Formula & System & Method & Remark & Vertical IP [eV] \\
\hline
gaseous MoO2Cl(OiPr) & name: chloro(isopropoxo)dioxomolybdenum & B2GP-PLYP-D3(BJ)//ωB97X-D3(BJ) & not checked against measurements; spin-contaminated & 11.36 \\